Within PBE0, Cs8Cd7In8RuF48 (space group Cm) is found to have a calculated density of 4.69 g/cm³ and an energy above the lowest-energy combination of other phases of 5 meV per atom.
Within r2SCAN meta-GGA, the Tl4ThTe4 (20-1) surface (space group C2/m, monoclinic) is found to have a surface formation energy of 0.10 J/m^2.
Within r2SCAN meta-GGA, the Mg3Ag7In2 (116) surface (space group I4/mmm, tetragonal) is found to have a WF of 4.27 eV.
Sc2Zr3N4 (space group P-3m1) was studied in revTPSS (remark: the magnetic order is undecided), where its highest magnetic moment on any atom equals 0.05 Bohr magnetons, its magnetic polarization J equals 0.03 T and its magnitude of the spin polarisation of the Fermi-level density of states equals 27 %.
Within an optimally tuned hybrid (PBE-based, with a spin-orbit correction), B-tantalum pentoxide is found to have an excess of the minimum direct energy gap over E_g as predicted by the optimally tuned hybrid of 0.20 eV.
BiInS3 (space group Cmc2_1, orthorhombic) was studied in r²SCAN+rVV10, where its magnetic moment equals 0.00 Bohr magnetons per atom.
Within r²SCAN, against HSE06's band edges, interstitial Zn in ZnTa2O6 (space group Pbcn) is found to have an energy separation between the deepest defect level and the nearest band edge of 0.37 eV.
Within DFT (PBEsol), Ni2HfSi (space group P6_3/mmc, hexagonal) is found to have a magnetic moment of 0.00 Bohr magnetons per atom.
A B substitutional on Si in 3C-silicon carbide (space group F-43m, cubic) was studied in a hydrogen-like model (on r²SCAN's band mass) (remark: a hydrogen-like estimate), where its energy separation between the deepest defect level and the nearest band edge equals 0.18 eV and its dopant acceptor level above the VBM equals 0.18 eV.
Within r2SCAN meta-GGA, Sc4Fe3Ga16 (space group P4/mmm) is found to have a highest magnetic moment on any atom of 1.96 Bohr magnetons, a magnetic polarization J of 0.00 T, a magnitude of the spin polarisation of the Fermi-level density of states of 0.00 % and a ferromagnetic stabilization energy relative to the lowest competing magnetic order of -75 meV per magnetic atom.
Within HSE06 hybrid DFT, Bi2S (space group P-3m1, trigonal) is found to have a calculated bandgap of 0.00 eV.
Mg3O2(OH)2 (space group P-3m1) was studied in r²SCAN+rVV10, where its bulk modulus B_0 equals 90 GPa.
Within r2SCAN meta-GGA, Sc4BiSe2 (space group Cmcm, orthorhombic) is found to have a ΔE_f of -1.28 eV per atom.
Within HSE06+D3, CdGa4Sb4Se (space group Imm2, orthorhombic) is found to have a ΔE_f of -0.26 eV per atom.
Within r2SCAN meta-GGA, FeCo2 (space group I4/mmm, tetragonal) (elements: metals) is found to have an energy cost of the most favourable interchange of two atoms of different species of 0.30 eV.
Ba3Nb2O7 (space group I4/mmm, tetragonal) was studied in HSE06 hybrid DFT, where its magnetic moment equals 0.03 Bohr magnetons per atom.
Within DFT (PBEsol), La2Al17 (space group R-3m, rhombohedral) is found to have a bulk modulus B_0 of 78 GPa.
Bi2SeS2 (space group R-3m, rhombohedral) was studied in r²SCAN+D4, where its magnetic moment equals 0.00 Bohr magnetons per atom.
Cd2ZnTe2Se (space group Cmc2_1, orthorhombic) was studied in HSE06+D3, where its volume per atom equals 29.3 Å³ per atom.
Within PBEsol against the same mixture relaxed again, Zr4CN3 (space group R-3m, rhombohedral) (compare: mixture) is found to have a ΔE vs. competing-phase mixture (PBEsol) of 11 meV per atom.
CaMg7Zn16As16 (space group C2/m, monoclinic) was studied in r²SCANh, where its calculated bandgap equals 1.01 eV.
A Br interstitial in iridium monoboride (space group P-6m2, hexagonal) was studied in r2SCAN meta-GGA (remark: for that concentration alone, with the framework broken), where its binding energy for single-Br insertion equals -4.71 eV.
Dy2PtAl4Si2 (space group I4/mmm) was studied in r2SCAN meta-GGA, where its calculated density equals 6.74 g/cm³, its energy above the lowest-energy combination of other phases equals 11 meV per atom and its DOS(E_F) equals 0.31 per eV per atom.
the YFeSi2 (061) surface (space group Cmcm, orthorhombic) was studied in r2SCAN meta-GGA, where its surface formation energy equals 1.20 J/m^2.